{"formula": "N dopant on the O site at the 180° (010) domain wall in orthorhombic Pca2_1 HfO2", "case": "with the tetragonal pattern reversed and the polar layers in register, which is locally Pbca, charge -1, defect at (0.25, 0.75, 0.25) of the non-polar parent's cell, 3-fold O site, one defect per 53 Å² of wall", "xc": "HSE06 on r2SCAN+rVV10 geometries", "remark": "not checked against measurements; uncorrected for its images' field, which can attract the wall", "E_bind (defect–wall, positive when attractive) [eV]": 0.061, "defect energy offset between the two domains, magnitude [eV]": 0.000}
{"formula": "the gas-phase reaction InH2(NCO) → InH2 + NCO", "xc": "PBE0-D3(BJ)", "In-N bond length to the leaving ligand in the reactant [Å]": 2.048, "Σ(Wiberg-Mayer bond orders) to the leaving ligand": 0.73, "k_rel (relaxed force constant) of the bond undergoing dissociation [N/m]": 225, "q_Bader(leaving ligand) in the reactant [e]": -0.69, "De (frozen fragment geometries) [kJ mol⁻¹]": 411}
{"formula": "amorphous indium-gallium oxide (2:1 In:Ga)", "case": "In atom (bonded to 5 O; 3.37 Å from the defect) at interstitial H (charge -1; as H on metal; nearest metals Ga at 1.5 Å, Ga at 2.6 Å, Ga at 2.9 Å, In at 2.9 Å and In at 3.3 Å)", "xc": "HSE06 on r2SCAN geometries", "remark": "such values missed their lab check, which had only other elements; a learned potential made the glass; usually not the lowest form at this charge; includes a lasting rearrangement of the glass; the sign means little, as η is near 1", "¹¹⁵In NMR quadrupolar coupling parameter C_Q [MHz]": -146}
{"formula": "Si3N4-on-silicon system with (001) substrate orientation", "case": "N atom (bonded to 3 Si at 1.78 to 1.84 Å; 2.4 Å from the defect's centre; 2.5 Å into the amorphous Si3N4 from the interface) at an N vacancy (charge -1; 3.3 Å into the amorphous Si3N4 from the interface) in a stack", "xc": "r2SCAN ΔSCF on HSE06 geometries", "remark": "atoms' shifts narrowly missed their lab check; one small model of the interface", "ΔBE(N 1s) vs. the interior mean of defect-free amorphous Si3N4 [eV]": -0.54}
{"formula": "Si(100)(2×1) with two H atoms per dimer (one on each Si)", "case": "etch step (*Si)2(*SiH)SiF + HF(g) + H2O(g) → (*Si)2SiF2 + *SiH2 + H2O(g) (HF breaking the Si-Si dimer bond, with H2O as the proton's relay; biaxially strained by +2%), 1.23 nm² cell", "xc": "r2SCAN+rVV10", "remark": "the saddle covers only part of the step", "ZPE correction to the activation energy from the adsorbed state [eV]": -0.04, "vibrational zero-point correction to the saddle-point energy relative to the infinitely separated reactants [eV]": 0.12}
{"formula": "wurtzite aluminum nitride", "sg": "P63mc", "case": "point defect Si_i", "xc": "r2SCAN with HSE06 band edges", "remark": "a lower state may be missing; the host's gap may be too narrow", "transition level ε(0/-) measured from the VBM [eV]": 4.04, "transition level ε(0/-) measured down from the CBM [eV]": 1.56, "transition level ε(-/2-) measured from the VBM [eV]": 4.78, "transition level ε(-/2-) measured down from the CBM [eV]": 0.81}
{"formula": "a-Si3N4 with 4.3 NH2/nm² and 4.3 NH/nm²", "case": "reaction [C6H4N3]* + MoO2Cl2 → Cl* + [C6H4N3]MoO2Cl at a full inhibitor layer of benzotriazole (bound by benzotriazole + NH2* → C6H4N3* + NH3; 3.4 per nm²), 1.16 nm² cell", "xc": "ωB97M-V//r2SCAN+rVV10", "remark": "not checked against measurements; its edge-sharing tetrahedra may be unusually reactive; one patch of a glass that a learned potential made; the slab has a lower form", "reaction energy to the adsorbed products, relative to the separated reactants [eV]": 0.15, "ΔE, separated reactants → separated products [eV]": 0.82}
{"formula": "monoclinic gallium(III) oxide", "case": "V_Ga-N_O associate, charge +3, at a 4-fold site of Ga and a 3-fold site of O, C1 but nearly Cs symmetry, local vibrational mode: the 2nd highest of 3", "xc": "PBEsol at r2SCAN's lattice", "remark": "its lab check passed, but had no case like this; the defect's name may not fit its relaxed structure", "harmonic wavenumber [cm⁻¹]": 1005}
{"formula": "an isolated pair of neutral Mg and Hg atoms", "case": "lowest electronic state found, spin-unrestricted", "xc": "scalar-relativistic ωB97M-V", "remark": "unlike r2SCAN's", "twice the total spin projection (2S_z) at 0.8 Å": 0.00, "twice the total spin projection (2S_z) at 1.4 Å": 0.00, "twice the total spin projection (2S_z) at 1.5 Å": 0.00}
{"formula": "alpha-quartz silica", "case": "point defect Re_Si", "xc": "r2SCAN with HSE06 band edges", "remark": "spin-orbit coupling matters here, and is left out; less sure for a partly filled d or f shell; the host's gap may be too narrow", "transition level ε(+/0) measured from the VBM [eV]": 3.90, "transition level ε(+/0) measured down from the CBM [eV]": 3.90, "transition level ε(0/-) measured from the VBM [eV]": 5.81, "transition level ε(0/-) measured down from the CBM [eV]": 1.99, "transition level ε(-/2-) measured from the VBM [eV]": 6.49, "transition level ε(-/2-) measured down from the CBM [eV]": 1.30}
{"formula": "gas-phase dissociation HfCl3(OiPr)⁺ → HfCl2(OiPr)⁺ + Cl", "xc": "ωB97M-V//ωB97X-D3(BJ)", "remark": "not checked against measurements", "dissociation energy at 0 K [eV]": 2.17}
{"formula": "HfSiO4", "sg": "I41/amd", "case": "interstitial H next to interstitial H, charge -2, C2 symmetry", "xc": "HSE06 at r2SCAN's lattice", "2nd shortest H–Si bond length at the defect [Å]": 1.560, "smallest bond length r(H–Si) at the defect centre [Å]": 1.560}
{"formula": "amorphous In-Ga-Zn-O (In:Ga:Zn = 2:1:1)", "case": "O atom (neighbours In at 2.05 Å (which has 4 O), In at 2.07 Å (5 O), In at 2.12 Å (5 O); 2.22 Å from the defect) at an O vacancy (charge +2; the missing O was bonded to 2 In and 2 Ga; nearest metals In at 2.2 Å, In at 2.5 Å, Ga at 2.5 Å, Ga at 2.6 Å and In at 3.0 Å)", "xc": "LAK ΔSCF on r2SCAN geometries", "remark": "not checked against measurements; a learned potential made the glass; includes a lasting rearrangement of the glass; without the cell's charged background, about 0.2 eV higher per unit of positive charge", "O 1s XPS binding energy shift vs. the mean over O atoms in the defect-free film [eV]": 0.09}
{"formula": "pristine anatase TiO2(101)", "case": "ordered monolayer of the thiol C12H10S (R-SH → RS* + H*, R = biphenyl-4-yl, H* on a surface anion)", "xc": "r2SCAN+rVV10 on rev-vdW-DF2 geometries", "remark": "this kind of calculation missed its lab check; at one density or more, protons moved, so the layer isn't quite the equation's product", "energetically most favorable coverage on a per-molecule basis (out of 2.58, 3.45 and 5.17) [molecules/nm²]": 2.58}
{"formula": "gas-phase reaction Al(CF3)3 → Al(CF3)2 + CF3", "xc": "CCSD(T)//PBE0-D3(BJ)", "remark": "not checked against measurements", "DH_298 (bond dissociation enthalpy) [kJ mol⁻¹]": 311.9}
{"formula": "oxygen vacancy in amorphous Ga–Zn–O (Ga:Zn = 1:2)", "case": "156-atom sample no. 5", "xc": "HSE06 + transition-state theory with r2SCAN prefactors", "remark": "a learned potential made the glass; not checked against measurements", "log10 of the defect diffusivity in cm²/s, charge +2, 100 °C": -21.5, "log10 of the defect diffusivity in cm²/s, charge +2, 200 °C": -16.8, "log10 of the defect diffusivity in cm²/s, charge +2, 300 °C": -13.8, "log10 of the defect diffusivity in cm²/s, charge +2, 400 °C": -11.7}